With DFT (r2SCAN), we obtain for Cr<sub>2</sub>B (#140) an EFG V<sub>zz</sub> (Cr) of 1.59 ×10²¹ V/m², a quadrupole asymmetry parameter for chromium of 0.12, a magnitude of C<sub>Q</sub>(Cr) of 5.77 MHz, a frequency of the uppermost Cr NQR line of 2.89 MHz, an EFG V<sub>zz</sub> (B) of 1.12 ×10²¹ V/m² and a quadrupole asymmetry parameter for boron of 0.00.
Calculations on Mg<sub>2</sub>CoIn (#63) with DFT (r2SCAN) yield a K<sub>0</sub> of 56 GPa.